Computed values

- magnesium lead zirconium sulfide (MgPbZr2S6) (No. 25): PBEsol longest Zr bond length in the first coordination shell 2.691 angstrom
- W7Ta intermetallic (No. 115): PBE formation energy 0.1 eV atom⁻¹
- cadmium(II) sulfide (CdS) (No. 194): PBE energy relative to zinc blende 176.1 meV/atom
- AgCd intermetallic (No. 187): PBE θD from elastic constants 188.6 K
- magnesium copper oxide (MgCuO2) (No. 187), ε_biax = +1% in the (0001) plane: PBEsol+U near-Fermi-level density of states (DOS, window half-width ≈ 0.2 eV) 0.331 states/eV per atom, Fermi velocity averaged over the Fermi surface 3.406 10⁵ m/s, energy difference ΔE with respect to the unstrained lattice 1.618 meV/atom, mean in-plane stress σ∥ (positive = tensile) 2.421 GPa
- 1T-titanium(IV) telluride: LDA near-Fermi-level density of states (DOS, window half-width ≈ 0.2 eV) 0.490 states/eV per atom, Fermi velocity averaged over the Fermi surface 4.531 10⁵ m/s
- Mg3ZnS3Se (Pmm2), -3% biaxial strain in the (001) plane: PBEsol static relative permittivity 7
- barium titanium tin oxide (Ba2TiSnO6) (No. 225), ε_biax = -2.4% in the (001) plane: PBEsol density 6.943 g/cm3, nearest-neighbor distance averaged over all atoms 2.125 angstrom, minimum first-shell coordination distance d_min of O 1.923 angstrom, longest O bond length in the first coordination shell 2.108 angstrom, relative change in the (001) interplanar spacing 1.736 %
- rock-salt caesium chloride, uniaxial strain ∥ [111]: +1%, transverse dimensions constant: PBE calculated band gap Eg 4.7 eV; vs experiment: unstrained CsCl (Pm-3m): band gap 8.3 eV
- Hf3CN2 (No. 10), ε_biax = +1% in the (100) plane: PET-OMAD-S (machine-learned potential) energy difference ΔE with respect to the unstrained lattice 3.564 meV/atom, mean in-plane stress σ∥ (positive = tensile) 4.789 GPa
- 15R-carborundum (No. 160), ε_biax = +2.4% in the (0001) plane: Vashishta (force field) energy difference ΔE with respect to the unstrained lattice 15.61 meV/atom, mean in-plane stress σ∥ (positive = tensile) 9.597 GPa
- GeBiSbS4 (R3m): LDA calculated band gap Eg 0.3 eV
- platinum mercury telluride (Pt2HgTe3) (No. 164): PBE (remark: doubtful: it includes the strain energy of another functional's geometry) formation energy -0.4 eV atom⁻¹
- Ru2Ni2CuAl5 intermetallic (No. 10), under uniaxial strain of +2.4% in the [001] direction: PBEsol lattice constant a 6.353 angstrom, b lattice parameter 2.981 angstrom, lattice parameter c 6.702 angstrom, density 6.787 g/cm3, nearest-neighbor distance averaged over all atoms 2.521 angstrom, minimum first-shell coordination distance d_min of Al 2.484 angstrom
- cubic tungstic oxide, ε_biax = +0.5% in the (001) plane: r2SCAN (remark: without LO-TO splitting) highest Γ-point phonon frequency 586 cm-1
- NiPtF6 (R-3), -1.5% biaxial strain in the (0001) plane: LDA harmonic average of the effective mass of holes over crystal directions 4.491 m₀, largest on-site spin moment 1.536 μB, energy difference ΔE with respect to the unstrained lattice 1.385 meV/atom, mean in-plane stress σ∥ (positive = tensile) -1.152 GPa